Calculated properties

When HfMoFe4 in P63mc is calculated with PET-OMat-S (machine-learned potential), the G_VRH is 60.77 GPa, the Young's modulus E in the Hill approximation is 158.5 GPa, the C11 is 210.8 GPa, the C12 is 73.06 GPa, the C13 is 101.0 GPa and the C33 is 255.5 GPa.
When rhombohedral Sn2CGe in R3m is calculated with PET-OMat-S (machine-learned potential), the G_VRH is 29.49 GPa, the Young's modulus E in the Hill approximation is 76.30 GPa, the C11 is 95.64 GPa, the C12 is 42.08 GPa, the C13 is 39.52 GPa and the C33 is 124.3 GPa.
We ran MACE-MPA-0 (machine-learned potential) on Pd3PtSe4S4 in P-1 (remark: doubtful: it relaxed to a cell whose proportions differ from the given one's by over 8%) and found that its G_VRH is 18.40 GPa, its Young's modulus E in the Hill approximation is 45.37 GPa, its maximum phonon frequency at Γ (simulation cell) is 363.7 cm⁻¹, its formation energy referenced to the P21/c phases of PdSeS and PtSeS is -3.023 meV per atom, its νH is 0.233 and its longitudinal sound velocity vl (polycrystalline) is 3.060 km s⁻¹.
We ran PET-OMat-S (machine-learned potential) on CoCu in R-3m and found that its G_VRH is 70.24 GPa, its Young's modulus E in the Hill approximation is 185.1 GPa, its C11 is 305.2 GPa, its C12 is 137.3 GPa, its C13 is 87.24 GPa and its C33 is 292.2 GPa.
When orthorhombic YGa2AlN4 in Cmm2 is calculated with MACE-MPA-0+D3(BJ) (machine-learned potential), the G_VRH is 51.53 GPa, the Young's modulus E in the Hill approximation is 138.6 GPa, the maximum phonon frequency at Γ (simulation cell) is 687.3 cm⁻¹, the νH is 0.345, the longitudinal sound velocity vl (polycrystalline) is 6.499 km s⁻¹ and the aggregate shear-wave velocity VS is 3.162 km s⁻¹.
When orthorhombic ordered Mg0.25Zn0.75F2 in Immm is calculated with PBEsol, the G_VRH is 38.94 GPa, the Young's modulus E in the Hill approximation is 104.2 GPa, the maximum phonon frequency at Γ (simulation cell) is 505.1 cm⁻¹, the formation energy referenced to the P42/mnm phases of MgF2 and ZnF2 is 1.267 meV per atom, the νH is 0.338 and the longitudinal sound velocity vl (polycrystalline) is 5.951 km s⁻¹.
When monoclinic ScCu2InO4 in C2/m is calculated with PBEsol, the G_VRH is 38.76 GPa, the Young's modulus E in the Hill approximation is 106.4 GPa, the νH is 0.373, the longitudinal sound velocity vl (polycrystalline) is 5.883 km s⁻¹ and the aggregate shear-wave velocity VS is 2.650 km s⁻¹.
When tetragonal Ba4F4BrClI2 in I4mm is calculated with SevenNet-l3i5 (machine-learned potential), the G_VRH is 11.59 GPa, the Young's modulus E in the Hill approximation is 29.83 GPa, the maximum phonon frequency at Γ (simulation cell) is 278.7 cm⁻¹, the formation energy referenced to the P4mm phases of Ba2F2BrI and Ba2F2ClI is 0.829 meV per atom, the νH is 0.287 and the longitudinal sound velocity vl (polycrystalline) is 2.849 km s⁻¹.
We ran PET-OMat-S (machine-learned potential) on monoclinic Ge5C3 in Cm and found that its G_VRH is 65.11 GPa and its Young's modulus E in the Hill approximation is 162.3 GPa.
When monoclinic Fe4Ni3PdB8 in Cm is calculated with MACE-MPA-0 (machine-learned potential), the G_VRH is 89.81 GPa, the Young's modulus E in the Hill approximation is 237.0 GPa, the maximum phonon frequency at Γ (simulation cell) is 687.8 cm⁻¹ and the formation energy referenced to the Pmn21 phases of FeNiB2 and FePdB2 is 17.11 meV per atom.
We ran MACE-MPA-0 (machine-learned potential) on hexagonal Nb5VN6 in P-6 and found that its G_VRH is 83.27 GPa, its Young's modulus E in the Hill approximation is 226.2 GPa, its C11 is 389.8 GPa, its C12 is 242.5 GPa, its C13 is 166.4 GPa and its C33 is 461.4 GPa.
When Pb2HfRuO6 in P4/mmm is calculated with MACE-MPA-0 (machine-learned potential), the G_VRH is 69.98 GPa, the Young's modulus E in the Hill approximation is 185.1 GPa, the C11 is 263.3 GPa, the C12 is 141.6 GPa, the C13 is 116.3 GPa and the C33 is 287.3 GPa.
We ran PET-MAD-S 1.6 (machine-learned potential) on monoclinic BeZnGe2As2P2 in C2 and found that its G_VRH is 49.57 GPa, its Young's modulus E in the Hill approximation is 121.4 GPa, its maximum phonon frequency at Γ (simulation cell) is 534.9 cm⁻¹, its formation energy referenced to the I212121 phases of ZnGeAsP and BeGeAsP is 4.031 meV per atom, its νH is 0.225 and its longitudinal sound velocity vl (polycrystalline) is 5.580 km s⁻¹.
When monoclinic Mg2GeSiN4 in Pc is calculated with PET-MAD-S 1.6 (machine-learned potential), the G_VRH is 101.1 GPa and the Young's modulus E in the Hill approximation is 252.3 GPa.
We ran SevenNet-0 (machine-learned potential) on monoclinic Sr2PbBaHF7 in Pm and found that its G_VRH is 23.62 GPa, its Young's modulus E in the Hill approximation is 61.33 GPa, its maximum phonon frequency at Γ (simulation cell) is 1217 cm⁻¹, its formation energy referenced to the Amm2 phases of Sr3BaHF7 and Pb3BaHF7 is -16.72 meV per atom, its νH is 0.298 and its longitudinal sound velocity vl (polycrystalline) is 4.045 km s⁻¹.
We ran LDA on monoclinic In3GaTe2Se2 in Cm and found that its G_VRH is 14.62 GPa, its Young's modulus E in the Hill approximation is 37.20 GPa and its νH is 0.272.
We ran PET-MAD-S 1.6 (machine-learned potential) on monoclinic ordered Ag2Se0.5Te0.5 in Pc (remark: doubtful) and found that its G_VRH is 11.27 GPa, its Young's modulus E in the Hill approximation is 31.79 GPa, its νH is 0.411, its longitudinal sound velocity vl (polycrystalline) is 3.046 km s⁻¹, its aggregate shear-wave velocity VS is 1.184 km s⁻¹ and its Debye temperature ΘD from the average sound velocity is 142.7 K.
We ran PET-OMAD-S (machine-learned potential) on InAlNSb in P3m1 and found that its G_VRH is 15.36 GPa, its Young's modulus E in the Hill approximation is 42.83 GPa, its C11 is 86.59 GPa, its C12 is 65.44 GPa, its C13 is 41.76 GPa and its C33 is 139.9 GPa.
We ran MACE-MPA-0 (machine-learned potential) on trigonal Al6PN2As3 in P31m and found that its G_VRH is 35.18 GPa, its Young's modulus E in the Hill approximation is 93.95 GPa, its maximum phonon frequency at Γ (simulation cell) is 583.0 cm⁻¹, its formation energy referenced to the P3m1 phases of Al2PAs and Al2NAs is 19.48 meV per atom, its νH is 0.335 and its empirical-model Hv is 5.312 GPa.
We ran MACE-MPA-0 (machine-learned potential) on orthorhombic Mn3CuAu2Sn2 in Amm2 and found that its G_VRH is 25.13 GPa, its Young's modulus E in the Hill approximation is 68.31 GPa, its maximum phonon frequency at Γ (simulation cell) is 177.1 cm⁻¹, its νH is 0.359, its longitudinal sound velocity vl (polycrystalline) is 3.288 km s⁻¹ and its aggregate shear-wave velocity VS is 1.543 km s⁻¹.
When trigonal GaAlInH9 in P3m1 is calculated with PET-MAD-S 1.6 (machine-learned potential), the G_VRH is 35.87 GPa, the Young's modulus E in the Hill approximation is 88.67 GPa and the maximum phonon frequency at Γ (simulation cell) is 1978 cm⁻¹.
When CuSn4 in Ccce is calculated with PET-MAD-S 1.6 (machine-learned potential) (remark: doubtful), the G_VRH is 17.75 GPa, the Young's modulus E in the Hill approximation is 48.30 GPa, the νH is 0.360, the longitudinal sound velocity vl (polycrystalline) is 3.366 km s⁻¹, the aggregate shear-wave velocity VS is 1.573 km s⁻¹ and the Debye temperature ΘD from the average sound velocity is 180.5 K.
We ran SevenNet-0 (machine-learned potential) on Li3LaCSe in P3m1 and found that its G_VRH is 36.19 GPa, its Young's modulus E in the Hill approximation is 89.52 GPa, its C11 is 118.2 GPa, its C12 is 45.10 GPa, its C13 is 19.89 GPa and its C33 is 108.1 GPa.
We ran SevenNet-l3i5 (machine-learned potential) on FeCu3 in P4/mmm and found that its G_VRH is 46.83 GPa, its Young's modulus E in the Hill approximation is 129.6 GPa, its C11 is 291.2 GPa, its C12 is 113.8 GPa, its C13 is 153.5 GPa and its C33 is 247.3 GPa.